Calculated properties

Crystal	Case	Functional	Remark	Work function Φ of the adsorbate/substrate system [eV]
H_fcc/Ru(0001) at θ_H = 1	adsorbed atomic O, coverage 0.99 per nm²	r²SCAN on r²SCAN+rVV10 geometries	at best metastable, as a reacted form is lower; a bond of the surface opens	5.15